rhombohedral NbSiC2 in No. 160, strained +6.75% in shear between [1-100] and [11-20]; DFT (PBEsol); computed energy gap 0.00 eV